Calculated properties

| crystal | symmetry | case | theory | remark | result |
|---|---|---|---|---|---|
| MgSiO3 post-perovskite | Cmcm | Lu substituting for Mg, 1 in 6 | r²SCAN-L | - | substitution energy E_sub 2.20 eV |
| ZrCoC (10-10) surface | P-62m | 15.4 Å thick film | PBEsol | - | density of electronic states g(E) within roughly 0.2 eV on either side of the Fermi level 0.647 states/eV per atom; near-EF spin polarization 11.78 %; maximum atom-resolved spin moment 0.568 μ_B |
| TiNb3C3 | R3m | - | PBEsol | - | ΔHf -0.65 eV per atom |
| AgHgSI (0 1 0) surface | P212121 | 3.8 Å thick film | r²SCAN | - | CBM depth below vacuum 3.45 eV |
| Zn13Al2 | R-3m | neutral Al_i, Al-rich environment, 30 atoms per supercell | PET-OMat-S (machine-learned potential) | - | defect formation enthalpy ΔHf 0.57 eV |
| TiGeTe4 | - | sheet | HSEsol+SOC | - | valence band maximum below the vacuum level 4.92 eV |
| SnSSe | C2/c | isolated sheet, layer count 1 | HISS | - | computed smallest direct gap 2.316 eV; hole effective mass mh* harmonically averaged over directions 0.567 m0 |
| LaFeO3 | R-3c | (11-20) surface, 5.4 Å film | r²SCAN | - | vacuum work function 4.12 eV |
| fluorite-type PtSn2 | Fm-3m | - | MS2 | - | density of electronic states g(E) within roughly 0.4 eV on either side of the Fermi level 0.358 states/eV per atom |
| Rb2BaO2 | C2/m | La_Ba, substitution level 1/7 | PBEsol | - | a-axis lattice constant 6.802 Å; unit-cell parameter b 3.926 Å; cell parameter along the c axis 11.61 Å; mean distance between the dopant and its 6 nearest neighbours 2.487 Å; ΔV_atom/V_atom 10.23 % |
| KZnP (11-20) surface | P63/mmc | 8.1 Å thick film | LDA | - | surface energy 0.71 J m-2 |
| orthorhombic perovskite CaZrO3 | - | - | PBEsol | - | computed largest energy gap near the Fermi level 4.016 eV; computed HOMO-LUMO gap 4.016 eV |
| Ti2TaNbC4 | P4mm | - | MACE-MPA-0 (machine-learned potential) | - | incompressibility 307 GPa |
| MgCu5O8 | I-4m2 | Au substituting for Cu (4-fold site), 1 in 10 | HSE06 | not the ground state | maximum atom-resolved spin moment 0.994 μ_B |
| VAl4O7 | Cmcm | Ti_V, substitution level 1/4 | r²SCAN | - | a-axis lattice constant 12.77 Å; unit-cell parameter b 7.175 Å; cell parameter along the c axis 5.997 Å; mean distance between the dopant and its 5 nearest neighbours 2.172 Å; ΔV_atom/V_atom 0.362 % |
| PdAu2Zn2 | R-3m | neutral v_Pd, 35-atom supercell | r²SCAN | - | density of electronic states g(E) within roughly 0.4 eV on either side of the Fermi level 0.246 states/eV per atom |
| HfNbTi2C4 (0 1 0) surface | Cm | 6.3 Å thick film | r²SCAN | - | density of electronic states g(E) within roughly 0.2 eV on either side of the Fermi level 0.447 states/eV per atom |
| Sc6NiGa2 | P-62m | neutral Sc_i, pure-element reservoirs, 27-atom supercell | r²SCAN | doubtful: a missing or small moment may come from starting with too little spin, or none | defect formation enthalpy ΔHf 1.81 eV |
| TaW3Se6Te2 | P-6m2 | - | LDA | - | density of electronic states g(E) within roughly 0.4 eV on either side of the Fermi level 0.215 states/eV per atom |
| ScAgZnAl | F-43m | - | HSE06 | doubtful: it includes the strain energy of another functional's geometry | ΔHf -0.33 eV per atom |
| Pt2Au2Cu3 | P-1 | (010) surface, 10.7 Å film | vdW-DF3-opt1 | - | vacuum work function 5.42 eV |
| Ti2Sn | I4/mmm | (001) surface, 13.5 Å film | HSE06 | - | computed VBM–CBM gap 0.00 eV |
| FeSi | Pm-3m | - | r²SCAN | - | density of electronic states g(E) within roughly 0.4 eV on either side of the Fermi level 0.490 states/eV per atom |
| K3NaP2O6F2 | P-3m1 | neutral v_F, pure-element reservoirs, 42-atom supercell | PBEsol | - | defect formation enthalpy ΔHf 5.37 eV |
| HfZrTiTe6 | P3m1 | Bi_Hf, substitution level 1/4 | r²SCAN+D3(BJ) | - | density of electronic states g(E) within roughly 0.4 eV on either side of the Fermi level 0.365 states/eV per atom |
| Mn2Ni3Ge | R-3m | Ga_Ge, substitution level 1/4 | PBEsol | - | density of electronic states g(E) within roughly 0.4 eV on either side of the Fermi level 0.695 states/eV per atom; near-EF spin polarization -21.58 %; net magnetic moment of the simulation cell (spin only) 33.11 μ_B; maximum atom-resolved spin moment 3.596 μ_B |
| CaInCl3 | Cmcm | - | HSE06 | - | computed largest energy gap near the Fermi level 4.263 eV; computed HOMO-LUMO gap 4.263 eV |
| ZrTiO4 | P-421m | (100) surface, 4.7 Å film | HSE06 | doubtful: it includes the strain energy of another functional's geometry | surface energy 0.89 J m-2 |
| HfZrCoSi2 | I-4m2 | - | PBEsol | without LO-TO splitting | highest Γ-point phonon frequency 512 cm-1 |
| KRbAg2O4 | Amm2 | - | r²SCAN | - | θD^el 229.1 K |
| Mg2Zr2PdAuIn2 | P-4m2 | - | PBEsol | - | volume 19.3 Å3/atom |
| ErIr2Si2 | I4/mmm | - | r²SCAN+SOC | - | computed VBM–CBM gap 0.00 eV |